Simulation summary

When CInSc₂ (R3̄m) is calculated with SevenNet-0 (machine-learned potential), the average volume per atom is 18.8 Å³ per atom.
We ran LDA on Pb₇STe₆ (R3̄m) and found that its average volume per atom is 30.9 Å³ per atom.